Simulation summary

- Cu2GeMgTe4 (space group I-4): HSE06 computed Eg^dir 0.819 eV, hole eff. mass (directional harmonic avg.) 0.207 m_0
- CsAsCl6 (space group F-43m), on the lattice of CsVCl6: PBEsol computed band gap 0.83 eV
- GdPdAl intermetallic (space group Pnma): r2SCAN density of states within about 0.4 eV of the Fermi energy 0.492 states/eV per atom, spin polarization near the Fermi level 21.25 %, maximum local spin moment 6.878 Bohr magnetons
- YAuSnS3 (yttrium gold tin sulfide) (space group Cmcm): PBEsol average volume per atom 23.4 Å^3/atom
- MoAgCl6 (molybdenum silver chloride) (space group R-3), +2% [1-100] uniaxial strain, lateral dimensions fixed: PBEsol+DMFT largest long-lived d-shell local moment in the paramagnetic state 0.936 Bohr magnetons, maximum instantaneous local moment of a d shell 1.876 Bohr magnetons, mass enhancement m*/m 1.656
- beta-BW: HSE06 density of states within about 0.2 eV of the Fermi energy 0.315 states/eV per atom, Fermi velocity averaged over the Fermi surface 8.051 10⁵ m/s
- NiCrSb2 (nickel chromium antimonide) (space group P6_3/mmc), lattice fixed to that of NiWSb2: r2SCAN elastic tensor component C13 81.84 GPa, elastic tensor component C33 130.0 GPa, elastic tensor component C44 63.02 GPa, maximum local spin moment 3.521 Bohr magnetons, ν_VRH 0.330, vL (polycrystal) 4.153 km s⁻¹
- Hf2ZrTiO8 (hafnium zirconium titanium oxide) (space group Pm), +3% axial strain in the [001] direction: PBEsol largest Ti–ligand distance in the first coordination shell 2.005 Å, mean transverse strain ε_trans -1.263 %
- Mg2Pb2SSe3 (space group P3m1): PBEsol ΔHf -0.76 eV/atom
- Fe5Co2Ni (space group Cmm2): PET-OMat-S (machine-learned potential) average volume per atom 11.4 Å^3/atom
- TaCoNi2Al4 intermetallic (space group P4/mmm): r2SCAN density of states within about 0.2 eV of the Fermi energy 0.361 states/eV per atom, spin polarization near the Fermi level -9.66 %, maximum local spin moment 1.275 Bohr magnetons
- Hg2Mn2STe3 (space group Pmmm): r2SCAN average volume per atom 25.3 Å^3/atom
- NaGdSe2 (sodium gadolinium selenide) (space group R-3m): PET-OMat-S (machine-learned potential) average volume per atom 26.6 Å^3/atom
- MoRu2Ni intermetallic (space group P4/mmm): BEEF-vdW elastic tensor component C13 210.3 GPa, elastic tensor component C33 373.9 GPa, elastic tensor component C44 173.9 GPa, ν_VRH 0.275, vL (polycrystal) 6.414 km s⁻¹, polycrystalline transverse sound velocity 3.576 km s⁻¹
- BGaIn4N6 (space group P3): GFN1-xTB (tight binding) (remark: without LO-TO splitting) ω_max(Γ) 759 cm^-1
- MgMnCu2N (magnesium manganese copper nitride) (space group P4/mmm): HSE06 density of states within about 0.4 eV of the Fermi energy 0.220 states/eV per atom, maximum local spin moment 3.556 Bohr magnetons